Q: What does PBEsol give for the (010) surface of Sn3Si6C (Imm2) (slab thickness = 3.9 Å)?
A: The valence band maximum below the vacuum level is 4.8 eV.